First-principles data

VNb3C2N2 in P3m1 by GAM => volume 10.6 Å³/atom
Rb2CaSe2O8 in R-3m, under biaxial strain of -0.75% in the (0001) plane by HSE06 => strain normal to the (0001) plane 0.478 %
Fe5BSi2 in I4/mcm by r2SCAN => density of states within about 0.4 eV of the Fermi level 0.584 states/eV per atom, spin polarisation near the Fermi level -59.49 %, shear modulus (Hill average) 107.9 GPa, Young's modulus (Hill average) 272.6 GPa, elastic constant C11 355.2 GPa, elastic constant C12 150.5 GPa
CsCl-type strontium monosulfide, at p = 3 GPa by AM05 => electron effective mass 0.32 m_e
La4Zn4InSn3 in Pm by PBEsol => formation energy -0.58 eV/atom
ScTaS4 in P2/m, under biaxial strain of +2.4% in the (100) plane by r2SCAN+D3(BJ) => volume 21.9 Å³/atom
Ni2Co3In3 in P-62m by PET-OMat-S (machine-learned potential) => bulk modulus 109 GPa
strontium aluminum niobate (Sr2AlNbO6) in Fm-3m, [111] axis strained uniaxially by +3.6% by PBEsol => volume 11.9 Å³/atom